Computed values

With r2SCAN-D4//ωB97X-D3(BJ), we obtain for gaseous Re(CH3)Cl4 (remark: the singlet is spin-contaminated, so the true gap may be twice this; strong spin-orbit coupling is left out) a singlet–triplet gap (ES − ET) of 34.0 kJ/mol. With RPBE//r2SCAN+rVV10, we obtain for the etch step *RuCl3 + *Cl → RuCl4(g) (the Ru is an adatom, and takes Cl from the terrace) on Ru(10-10) with 6.5 Cl/nm² on the terrace (0.92 nm² cell) (remark: not checked against measurements; a structure isn't fully relaxed; its electronic state is in doubt; r2SCAN+rVV10's magnetism here may be an artefact; the open-shell product is less sure) an overall energy barrier, desorption included (largest energy rise from any state to any later state) of 2.60 eV. With HISS, we obtain for a silicon vacancy near the interface between SiO2 and Si0.75Ge0.25(110) strained to the Si lattice (2.9 Å into the Si0.75Ge0.25 from interface 1, at a site bonded to 2 Ge + 2 Si, Fermi level at the VBM of Si0.75Ge0.25, against Si) (remark: one site in one model; includes a wider rearrangement of the stack; its rebonding leaves an atom further out short of a bond; not converged with the cell's size; not checked against measurements) an E_f (q = +1) of 3.26 eV and an E_f (q = 0) of 3.29 eV. With r2SCAN+rVV10, we obtain for the band of the symmetric Mo-N stretch of NH2 bonded to two Mo (one mode per cell) at the reacting site after the step NH3 → NH2* + H* (NH3 dissociates at a bond to H) on bare Mo(110) (1.1 nm² cell) (remark: such values missed their lab check in r2SCAN+rVV10; the product may have lower forms) a ν̃_harm of 522 cm-1 and a harmonic band position after H → D exchange of 494 cm-1. With r2SCAN+rVV10, we obtain for polar Pca2₁ Hf0.5Zr0.5O2 with anion-site N at 3.12% and charge-compensating O vacancies at 1.56% of the O sites ((001) film at -2% biaxial strain, one quasi-random Hf16Zr16O61N2 cell, uniform polarization reversal through the tetragonal structure) a transition-state cell volume normalized per cation site of 32.66 Å^3 and a calculated energy band gap (at the transition state) of 3.88 eV. With GGA-PBEsol, we obtain for the band of the Si-H stretch of SiH3 bonded to O (the 2nd highest in wavenumber of 3 such; one mode per cell) at the reacting site after the step O-H* + SiH3(NiPr2) → O-SiH3* + HNiPr2 on amorphous InGaZnO4 surface carrying 6.9 × 10¹⁴ OH/cm² (1.2 nm² cell) (remark: not checked against measurements; one small patch, and a learned potential made the glass; the product may have lower forms) an IR intensity per cell with the field normal to the surface of 20 km/mol. Calculations on the reaction Sc(Me-amd)3* → Sc(CH3NC(CH3)NCH2)(Me-amd)2* + H* on Al/Sc-terminated Al3Sc(111) precovered with 2.0 Me-amd per nm² (2.03 nm² cell, Me-amd: N,N'-dimethylacetamidinate) with r2SCAN+rVV10//rev-vdW-DF2 (remark: the same calculation in rev-vdW-DF2 missed its lab check on clean surfaces' barriers; the layer rearranges into a higher form than its reference, and a lower one may exist; it binds differently on the clean surface) yield a TS energy shift, covered minus clean surface, gas-referenced of 2.06 eV. With r2SCAN + harmonic transition-state theory, we obtain for an unsaturated bond on a Si atom bonded to three C atoms, close to the interface of SiO2 on 4H-SiC(11-20) (0.8 Å into the 4H-SiC from interface 1, total charge 0, reaction: Si-H + H2O → Si-OH + H2) (remark: one path at one site in one model; more than one step, with one saddle converged; the products have a lower arrangement; only H's modes are counted; no tunnelling; not checked against measurements) a KIE (kH/kD) of the reverse reaction at 125 °C of 2.7 and a KIE (kH/kD) of the reverse reaction at 400 °C of 2.1. With transition-state theory on HSE06-D3(BJ)//r2SCAN+rVV10, we obtain for the etch step (*Ge)(*Si)(*SiF)GeF + HF(g) → (*Si)(*SiF)GeF2 + *GeH (HF breaking the Ge-Ge back bond) on F/Si0.5Ge0.5(100)-(2×1) at a coverage of one F on each dimer atom (at the Ge that starts bonded to F at 1.75, Si at 2.40, Si at 2.47 and Ge at 2.43 Å, whose 2.43 Å bond breaks, 1.22 nm² cell) (remark: r2SCAN+rVV10 missed its lab check on barriers; one random arrangement of the alloy) a log10 of the forward rate per vacant site (s⁻¹) from the gas at a reactant partial pressure of 1 Torr and 25 °C of -20.3, a log10 of the forward rate per vacant site (s⁻¹) from the gas at a reactant partial pressure of 1 Torr and 250 °C of -10.3, a log10 of the forward rate per vacant site (s⁻¹) from the gas at a reactant partial pressure of 1 Torr and 600 °C of -4.9, a common logarithm of the rate coefficient in s⁻¹ for crossing the barrier from the adsorbed state at 25 °C of -17.6, a common logarithm of the rate coefficient in s⁻¹ for crossing the barrier from the adsorbed state at 250 °C of -4.7 and a common logarithm of the rate coefficient in s⁻¹ for crossing the barrier from the adsorbed state at 600 °C of 2.2. Calculations on the reaction Ni(CH2CHCH2)(Cp)* → Ni(cyclo[CCHCHCHCH])(CH2CHCH2)* + H* on Ni/Si-terminated NiSi(111) precovered with 2.6 N(CH3)2 per nm² (1.16 nm² cell) with optB88-vdW//rev-vdW-DF2 (remark: the same calculation in rev-vdW-DF2 missed its lab check on clean surfaces' barriers; the barrier may be too high, as the path starts above the reactants' lowest state; the layer rearranges into a higher form than its reference, and a lower one may exist; it binds differently on the clean surface) yield a TS energy shift, covered minus clean surface, gas-referenced of 0.65 eV. With RPBE ΔSCF on r2SCAN+rVV10 geometries, we obtain for a surface Ti atom (bonded to 8 Si, and to F of the adsorbate; 0.2 Å above the adsorbate-free surface's top heavy atom; one of 2 alike) beside reacted SF4 (split into S (on Si and Ti), 3 × F (on Ti) and F (on Si and Ti)) on pristine C54 TiSi2(001) (coverage 0.64 per nm²) (remark: its lab check passed, but had no case like this; the thin slab distorts; the surface is metastable, as it has a lower form; other products may be lower) a binding energy offset of the titanium 2p3/2 photoemission peak from the substrate's own peak of 1.06 eV. Calculations on a top Hf atom (originally bonded to 6 F) carrying 4 H (the surface has 4 F fewer) on HfF4(-111) slab (1.78 nm² cell) with r2SCAN+rVV10 yield an atoms-in-molecules (AIM) Bader charge of Hf of 2.46 e, a combined Bader charge of the ligands of -2.14 e, a Hf atom outward displacement of -0.82 Å, a shortest bond distance from the Hf atom to the surface of 2.11 Å and a number of remaining Hf–surface bonds of 2.